Computed values

ordered ScCoSn0.5Si0.5 (space group Fmm2) | DFT (PBEsol) (remark: doubtful: the cell and its end members may not have kept one structure) | energy of mixing from ScCoSn and ScCoSi in the Fmmm structure: 39.85 meV/atom